crystal  space group  system  method  remark  result
NiSe2  C2/m, no. 12  (001)-plane biaxial strain: +2.4%  PET-OMAD-S (machine-learned potential)  -  strain energy E_s 8.263 meV atom⁻¹; mean in-plane stress (negative in compression) 3.161 GPa
Mn5CuGe2  Amm2, no. 38  -2% uniaxial strain parallel to [010]  MACE-MPA-0 (machine-learned potential)  -  strain energy E_s 2.220 meV atom⁻¹; stress along the uniaxial loading direction (positive for tension) -2.969 GPa
ordered Sn0.5Ge0.25Si0.25  R-3m, no. 166  (11-20)-plane biaxial strain: +1.2%  PBEsol  doubtful  strain energy E_s 2.341 meV atom⁻¹
Pd3CoPtNi5  Pm, no. 6  (001)-plane biaxial strain: +3%  SevenNet-l3i5 (machine-learned potential)  doubtful: it relaxed to a cell whose proportions differ from the given one's by over 8%  strain energy E_s 9.083 meV atom⁻¹; mean in-plane stress (negative in compression) 2.946 GPa
U2BiN2  I4/mmm  +0.8% biaxial strain in the (001) plane  MACE-MPA-0 (machine-learned potential)  -  strain energy E_s 1.394 meV atom⁻¹; mean in-plane stress (negative in compression) 1.449 GPa
Ga2B5N6P  R3m  -1% biaxial strain in the (0001) plane  MACE-MPA-0 (machine-learned potential)  -  strain energy E_s 2.295 meV atom⁻¹; mean in-plane stress (negative in compression) -4.565 GPa
ordered CoGa0.8Al0.2  P4/mmm, no. 123  [110] axis strained by +1.5%, remaining dimensions unchanged  r2SCAN  -  strain energy E_s 2.842 meV atom⁻¹; stress along the uniaxial loading direction (positive for tension) 5.086 GPa
MgHg2S3  Cc, no. 9  -1.2% uniaxial strain parallel to [010]  r2SCAN  -  strain energy E_s 0.560 meV atom⁻¹; stress along the uniaxial loading direction (positive for tension) -0.574 GPa
CdZn2SeTe2  P3m1  -0.75% uniaxial strain along [11-20]  WC  -  strain energy E_s 0.260 meV atom⁻¹; stress along the uniaxial loading direction (positive for tension) -0.393 GPa
CS2  Pa-3, no. 205  (001)-plane biaxial strain: +1.6%  SevenNet-l3i5+D3(BJ) (machine-learned potential)  -  strain energy E_s 0.160 meV atom⁻¹; mean in-plane stress (negative in compression) 0.072 GPa
B4N2PSb  Cm, no. 8  (100)-plane biaxial strain: -3%  r²SCAN+rVV10  doubtful  strain energy E_s 26.06 meV atom⁻¹
Li2SnF6  P321, no. 150  (10-10)-plane biaxial strain: +1%  r2SCAN  -  strain energy E_s 0.548 meV atom⁻¹; mean in-plane stress (negative in compression) 0.730 GPa
Mn3P  Cmcm, no. 63  [010] axis strained by -2.4%, remaining dimensions unchanged  PBEsol  doubtful  strain energy E_s 9.184 meV atom⁻¹
RuAl2  Fddd, no. 70  (001)-plane biaxial strain: -2%  r2SCAN  -  strain energy E_s 14.30 meV atom⁻¹; mean in-plane stress (negative in compression) -8.727 GPa
CsBe4As3  P4/mmm, no. 123  +1.5% uniaxial strain parallel to [001]  PET-MAD-S 1.6 (machine-learned potential)  -  strain energy E_s 0.884 meV atom⁻¹; stress along the uniaxial loading direction (positive for tension) 0.995 GPa
CoV  Pm-3m  -1% uniaxial strain along [110]  CHGNet 0.3.0 (machine-learned potential)  -  strain energy E_s -0.446 meV atom⁻¹; stress along the uniaxial loading direction (positive for tension) 1.425 GPa
Ge2STe  R3m  +1.5% biaxial strain in the (0001) plane  PBEsol  -  strain energy E_s 3.291 meV atom⁻¹; mean in-plane stress (negative in compression) 1.638 GPa
Sr2Au4AgSn3  P-4m2, no. 115  (001)-plane biaxial strain: -1%  PET-OMat-S (machine-learned potential)  -  strain energy E_s 0.610 meV atom⁻¹; mean in-plane stress (negative in compression) -0.339 GPa
Ga3Al3Sb2PAs3  Cm, no. 8  +1.5% uniaxial strain parallel to [100]  PET-MAD-S 1.6+D3(BJ) (machine-learned potential)  -  strain energy E_s 1.598 meV atom⁻¹; stress along the uniaxial loading direction (positive for tension) 1.462 GPa
Ru2AgCu5  P3m1, no. 156  [0001] axis strained by +3%, remaining dimensions unchanged  PET-OMat-S (machine-learned potential)  -  strain energy E_s 8.615 meV atom⁻¹; stress along the uniaxial loading direction (positive for tension) 6.699 GPa
LaPdSi2  Cmcm, no. 63  (001)-plane biaxial strain: +1.5%  HSE06  -  strain energy E_s 4.439 meV atom⁻¹; mean in-plane stress (negative in compression) 2.415 GPa
CSe2  P4_2/mnm, no. 136  shear strain of +1.5% between the [110] and [001] directions  r²SCAN+D3(BJ)  -  strain energy E_s 0.085 meV atom⁻¹; τ 0.054 GPa
ordered Ba0.75Sr0.25Mg  P4/mmm, no. 123  +3% uniaxial strain parallel to [001]  PBEsol  doubtful  strain energy E_s 0.413 meV atom⁻¹
Mg2ZnO3  I4/mmm  -1% biaxial strain in the (100) plane  PBEsol  -  strain energy E_s 2.356 meV atom⁻¹; mean in-plane stress (negative in compression) -3.729 GPa
SnSi2  Pmna, no. 53  +2% uniaxial strain parallel to [010]  GFN1-xTB (tight binding)  -  strain energy E_s 2.419 meV atom⁻¹; stress along the uniaxial loading direction (positive for tension) 1.343 GPa
SiN2  Pa-3  +2.4% biaxial strain in the (001) plane, other dimensions held  PET-OMAD-S+D3(BJ) (machine-learned potential)  -  strain energy E_s 21.47 meV atom⁻¹; mean in-plane stress (negative in compression) 18.30 GPa
Ba2Ru3O8  C2/m, no. 12  (001)-plane biaxial strain: -1.2%  MACE-MPA-0 (machine-learned potential)  -  strain energy E_s 1.090 meV atom⁻¹; mean in-plane stress (negative in compression) -0.933 GPa
K2TaAlO6  Fm-3m  -4.5% uniaxial strain along [001], other dimensions held  PET-OMat-S (machine-learned potential)  -  strain energy E_s 23.47 meV atom⁻¹; stress along the uniaxial loading direction (positive for tension) -14.83 GPa
Hg2Zn5S7  I-4m2  -1% biaxial strain in the (001) plane  PET-MAD-S 1.6+D3(BJ) (machine-learned potential)  -  strain energy E_s 0.961 meV atom⁻¹; mean in-plane stress (negative in compression) -0.744 GPa
Mg3BN3  P4/mmm, no. 123  (100) biaxial strain, ε_∥ = +1.5%, ε_⊥ = 0  WC  -  strain energy E_s 4.688 meV atom⁻¹; mean in-plane stress (negative in compression) 4.453 GPa
In3Ga4Sb3As4  R3m, no. 160  (10-10)-plane biaxial strain: -1%  PET-MAD-S 1.6 (machine-learned potential)  -  strain energy E_s 1.998 meV atom⁻¹; mean in-plane stress (negative in compression) -1.119 GPa
Ga4AlInN6  Cmmm, no. 65  +0.8% uniaxial strain parallel to [001]  rev-vdW-DF2  -  strain energy E_s 0.429 meV atom⁻¹; stress along the uniaxial loading direction (positive for tension) 1.690 GPa